DFT results

Within SevenNet-l3i5 (machine-learned potential), Sn3Si2 in Imm2 is found to have a volume of 29.1 Å³ per atom.